First-principles data

- LaAuZn2 (Cmcm): r²SCAN+D3(BJ)-ATM (remark: doubtful: it includes the strain energy of another functional's geometry) formation energy -0.57 eV/atom
- lutetia (Lu2O3) (R-3c, no. 167): r2SCAN formation energy -3.83 eV/atom [experiment: Lu2O3 (body-centred cubic, Ia-3): formation enthalpy -448.9 kcal/mol (298.15 K)]
- AlAuS2 (P2/c, no. 13): LDA (remark: doubtful: it includes the strain energy of another functional's geometry) formation energy -0.78 eV/atom
- TaW3Mo4 (Immm): PET-MAD-S 1.6 (machine-learned potential) formation energy -0.04 eV/atom
- NiPt4Fe4 (I4/mmm, no. 139): r2SCAN formation energy -0.23 eV/atom
- NiPdK2H6 (P-3m1, no. 164): PBEsol formation energy -0.26 eV/atom
- OsLaRb2O6 (Fm-3m, no. 225): SCAN+rVV10 (remark: doubtful: it includes the strain energy of another functional's geometry) formation energy -2.12 eV/atom
- SnInSr2 (P21/m, no. 11): OFR2 (remark: doubtful: it includes the strain energy of another functional's geometry) formation energy -0.66 eV/atom
- CaScTaIr2 (I-4m2): r2SCAN formation energy -0.69 eV/atom
- V8N (P42/mnm, no. 136): GAM formation energy -0.19 eV/atom
- InKSe (Cmcm, no. 63): PBEsol formation energy -0.78 eV/atom
- NiMn3 (I4/mmm, no. 139): PBEsol (remark: doubtful) formation energy -0.03 eV/atom
- Zr5NO2 (C2/c, no. 15): PBEsol formation energy -1.90 eV/atom
- MoTi3C3 (Cmcm, no. 63): r²SCAN+SOC (remark: doubtful: it includes the strain energy of another functional's geometry) formation energy -0.81 eV/atom
- AcLi2NaP2 (P-3m1, no. 164): r²SCAN+SOC formation energy -1.07 eV/atom
- wadsleyite (magnesium orthosilicate): r²SCAN+D3(BJ) formation energy -3.09 eV/atom [experiment: formation enthalpy -2139 kJ/mol (wadsleyite, 298 K)]
- Ca4Sr2SeTe5 (C2/m, no. 12): HSE06 formation energy -1.91 eV/atom
- In7P6As (R3m): r²SCAN+rVV10 formation energy -0.35 eV/atom
- Pb5S3Se2 (I4/mmm, no. 139): rev-vdW-DF2 (remark: doubtful: it includes the strain energy of another functional's geometry) formation energy -0.66 eV/atom
- Ir4Zr3HfCa2 (C222, no. 21): r2SCAN formation energy -0.82 eV/atom
- Ga4SbP3 (P63mc, no. 186): vdW-DF2 formation energy -0.29 eV/atom
- Al3TiRh6Ir6 (Fmm2, no. 42): PET-OMAD-S (machine-learned potential) formation energy -0.49 eV/atom
- Fr4NaLi3Te4 (I-42m): PET-MAD-S 1.6 (machine-learned potential) formation energy -1.18 eV/atom
- Bi2AuAg2K2Fr (C2/m, no. 12): PBEsol formation energy -0.27 eV/atom
- VIrCuGa (F-43m): HSE06 (remark: doubtful: it includes the strain energy of another functional's geometry) formation energy -0.42 eV/atom
- SnTa2O6 (C2/m, no. 12): BEEF-vdW (remark: doubtful: it includes the strain energy of another functional's geometry) formation energy -2.51 eV/atom
- RuLa4Mg (F-43m, no. 216): LDA (remark: doubtful: it includes the strain energy of another functional's geometry) formation energy -0.15 eV/atom
- SnZnCa (Pnma, no. 62): HSE06 (remark: doubtful: it includes the strain energy of another functional's geometry) formation energy -0.53 eV/atom
- double perovskite WCoBa2O6: PBEsol formation energy -2.42 eV/atom
- HgAg2GeS2Se2 (Fmm2, no. 42): PET-MAD-S 1.6 (machine-learned potential) formation energy -0.27 eV/atom
- Cr8B3C (P422, no. 89): PBEsol formation energy -0.33 eV/atom
- As7P5Te12 (Cm, no. 8): rVV10 formation energy 0.10 eV/atom